* HgBeSe2 [Pna21]: r2SCAN highest-frequency Be NQR line 0.029 MHz
* IrMoNbRh [Pmmm]: r2SCAN highest-frequency Mo NQR line 0.232 MHz, principal EFG component Vzz at the Ir site -2.25 ×10²¹ V/m², EFG asymmetry (Ir) 0.52
* AlGa2La5 [I4/mcm]: r2SCAN highest-frequency Al NQR line 0.561 MHz
* CaLaP [I4/mmm]: r²SCAN+rVV10 highest-frequency La NQR line 2.57 MHz, principal EFG component Vzz at the P site -0.62 ×10²¹ V/m²
* Ag2NiGeS4 [P1]: r2SCAN highest-frequency Ge NQR line 0.578 MHz
* Ga2Ir2Li2TaTi [P-4m2]: r2SCAN highest-frequency Ir NQR line 41.1 MHz
* IrNbRhZn [I-4m2]: r2SCAN highest-frequency Zn NQR line 0.109 MHz
* AuBS2 [C2/c]: r²SCAN+rVV10 highest-frequency B NQR line 0.101 MHz